Calculated properties

B2GP-PLYP-D3(BJ)//ωB97X-D3(BJ) gives the electron-induced ionization and fragmentation of an isolated InCl₂(NC₄H₈) molecule into a weakly bound InCl(NC₄H₈)⁺ complex and atomic chlorine (2 outgoing electrons) (ligand: pyrrolidino) (remark: not checked against measurements) a thermochemical threshold Eth(0 K) of 8.45 eV.

r2SCAN-D4//ωB97X-D3(BJ) predicts that the gas-phase dissociative ionization e⁻ + ZnMe(CH2SiMe3) → Zn(CH2SiMe3) + CH3⁺ + 2 e⁻ (remark: not checked against measurements) has a thermochemical threshold Eth(0 K) of 13.07 eV.

CCSD(T)//ωB97X-D3(BJ) gives the gas-phase dissociative electron attachment e⁻ + YCl2(OEt) → YCl(OEt)⁻ + Cl (remark: not checked against measurements) a thermochemical threshold Eth(0 K) of 4.03 eV.

B2GP-PLYP-D3(BJ)//ωB97X-D3(BJ) predicts that the gas-phase dissociative electron attachment e⁻ + SnCl4(NMe3) → SnCl3(NMe3) + Cl⁻ (remark: not checked against measurements) has a thermochemical threshold Eth(0 K) of -0.23 eV.